Computed values

Within ωB97M-V//r2SCAN+rVV10, the reaction [C7H5O2]* + HfCl4 → Cl* + [C7H5O2]HfCl3* at a full inhibitor layer of benzoic acid (bound by PhCOOH + OH* → C7H5O2* + H2O; 5.0 per nm²) on OH-terminated amorphous HfO2 (6.7 OH nm⁻²) (1.19 nm² cell) (remark: not checked against measurements; from a constrained structure, not a true saddle; one patch of a glass that a learned potential made) is found to have a TS energy relative to separated reactants of 2.77 eV and an activation barrier relative to the adsorbed state of 3.26 eV. Within transition-state theory on rev-vdW-DF2//r2SCAN+rVV10, the reaction Hf(NMe2)4 → Hf(NMe2)3* + NMe2* (Hf(NMe2)4 = tetrakis(dimethylamido)hafnium) at a full inhibitor layer of butylsilane (bound by SiH3(nBu) → SiC4H10* + H2; 6.3 per nm²), less one molecule per cell, on bare Ru(0001) (1.57 nm² cell, gas at 10 Pa) (remark: not checked against measurements; a surface atom is drawn up, over an unknown barrier; from a constrained structure, not a true saddle; the final products' energy is unknown; the reference layer relaxed to a lower form; with estimated vibrations) is found to have a log10(net TOF / s⁻¹) at 150 °C, without competing reactions of -80.5, a log10(net TOF / s⁻¹) at 250 °C, without competing reactions of -66.4 and a log10(net TOF / s⁻¹) at 350 °C, without competing reactions of -56.8. The reaction O-H* + Co(iPr-amd)2 → O-Co(iPr-amd)* + HiPr-amd (Co(iPr-amd)2 = bis(N,N'-diisopropylacetamidinato)cobalt) on model SiOCH: methylated a-SiO2, 2.8 Si-CH3 nm⁻², 1.4 OH nm⁻² (1.45 nm² cell) was studied in HSE06-D3(BJ)//r2SCAN+rVV10 (remark: not checked against measurements; one patch of a glass that a learned potential made; the slab may have a lower form), where its reaction energy to the adsorbed products, relative to the separated reactants equals -1.77 eV, its reaction energy from the separated reactants to the separated products equals -0.50 eV and its reaction energy for desorption of the gaseous product equals 1.27 eV. The reaction [C6H13S]* + Mo(CO)6 → [C6H13S]Mo(CO)5* + CO at a full inhibitor layer of hexanethiol (bound by HexSH → C6H13S* + ½ H2; 5.6 per nm²) on clean TiN(100) (1.78 nm² cell, gas at 10 Pa) was studied in transition-state theory on r2SCAN+rVV10 (remark: not checked against measurements; from a constrained structure, not a true saddle; its electronic state is in doubt; with estimated vibrations), where its Arrhenius activation energy of the reaction from the adsorbed state at 250 °C equals 5.80 eV, its log10 of the frequency factor for reaction of the adsorbed molecule in s⁻¹ at 250 °C equals 10.6 and its common logarithm of the forward reaction rate coefficient (per second, from the adsorbed state) at 250 °C equals -45.2. The reaction Hf(NMe2)4 → C8H23HfN4* + H* (by C-H scission; Hf(NMe2)4 = tetrakis(dimethylamido)hafnium) at a full inhibitor layer of octylphosphonic acid (bound by OctPO3H2 → PC8H18O3* + ½ H2; 5.4 per nm²), less one molecule per cell, on bare W(110) (1.48 nm² cell) was studied in r2SCAN+rVV10 (remark: not checked against measurements; from a constrained structure, not a true saddle; the inhibitors move aside, over an unknown barrier; the reference layer relaxed to a lower form), where its TS energy relative to separated reactants equals 5.88 eV, its activation barrier relative to the adsorbed state equals 6.44 eV and its increase in TS energy caused by the inhibitor, relative to the uninhibited surface, each at its best site equals 9.50 eV. The reaction C4H7O2* + H2 → nPrCOOH + H* at a full inhibitor layer of butanoic acid (bound by nPrCOOH → C4H7O2* + ½ H2; 6.1 per nm²) on bare Cu(111) (1.48 nm² cell, gas at 10 Pa) was studied in transition-state theory on r2SCAN+rVV10 (remark: this method missed its lab check on layers' densities and losses), where its lg(k_des/s⁻¹) for gaseous product desorption, T = 250 °C equals 12.9 and its log10 of the reaction probability per impingement at T = 250 °C equals -8.2.